[HSE06] NiMn5O12 [C2/m, no. 12]: high-frequency relative permittivity = 6.84, index of refraction = 2.62, birefringence magnitude = 1.203, reflectance R (hν < Eg) = 0.200, electronic polarizability = 29.3 Å³ per formula unit
[r2SCAN+U] ZnMnGeO4 [Pnma, no. 62] (remark: without LO-TO splitting): top zone-centre optical mode = 770 1/cm
[r2SCAN] CdBe2Se3 [Fdd2], at 300 K: phonon thermal conductivity along the a axis = 6.7 W m-1 K-1, κ_lat (b axis) = 6.4 W m-1 K-1, lattice part of the thermal conductivity along c = 6.6 W m-1 K-1
[r2SCAN+U] Bi2NiAlO6 [R3], at 300 K: phonon thermal conductivity along the a axis = 4.5 W m-1 K-1, κ_lat (b axis) = 4.5 W m-1 K-1, lattice part of the thermal conductivity along c = 3.7 W m-1 K-1
[HSE06 + spin-orbit coupling] Ba3Y4O9 [R32], electrons: peak relaxation-time-normalized power factor at 300 K with S at least 100 μV K⁻¹ in absolute value = 3.6 ×10¹⁰ W/(m K² s)
[r2SCAN] LaRu2PN [Cmcm]: superconducting energy gap = 1.3 meV, superconducting gap spread = 33 %, London magnetic penetration depth = 72 nm, coherence length in the superconducting state = 32 nm, phonon-enhanced Sommerfeld coefficient = 13 mJ/(K² mol of formula units), N(EF) for both spins = 0.61 per eV per atom
[r2SCAN] Mn(N2H4)(SO4) [Pccn]: Mn phonon band center = 174 1/cm, N phonon band center = 624 1/cm, H phonon band center = 1807 1/cm, S phonon band center = 678 1/cm, O phonon band center = 490 1/cm
[r2SCAN] hexagonal ditantalum nitride [P-31m, no. 162]: pressure coefficient dω/dp of the highest optical phonon = 3.8 cm-1/GPa, mode Grüneisen parameter of the highest-frequency phonon = 1.84, minimum phonon Gruneisen parameter with a low-frequency cutoff of 50 cm-1 = 1.2, incompressibility = 301 GPa; vs expt.: Ta2N (phase not stated): bulk modulus = 360 GPa
[r2SCAN] Au3SnP7 [P2_1/m, no. 11]: mean ε∞ = 19.32
[r2SCAN+U] AgCo(SeO4)2 [C2/m, no. 12] (remark: without LO-TO splitting): top zone-centre optical mode = 878 1/cm
[r2SCAN] Ba2SnS3F2 [Pnma, no. 62], calculated at 600 K: ω at 50% κph accumulation = 37 1/cm, ω at 90% κph accumulation = 92 1/cm
[r2SCAN] MgTi2O5 (magnesium dititanate) [P2_1, no. 4]: second-order elastic constant C44 = 93.3 GPa, second-order elastic constant C55 = 62.8 GPa, second-order elastic constant C66 = 82.5 GPa, second-order elastic constant C15 = -8.2 GPa, second-order elastic constant C25 = 9.2 GPa, second-order elastic constant C35 = 18.1 GPa